DFT results

According to GGA-PBEsol, CuAg₃Cd₂Ge₂S₄Se₄ in C2 has an energy relative to the composition-weighted average of Cu₂CdGeS₂Se₂ and Ag₂CdGeS₂Se₂ in their Fmm2 forms of 3.658 meV/atom.